Simulation summary

According to DFT-PBEsol, S incorporated on the I sublattice in NaScN2I2 (No. 127) (with 12.5% sulfur) has an average distance from the dopant site to its 4 nearest neighbors of 2.581 Å and a lattice volume change on a per-atom basis of -3.980 %.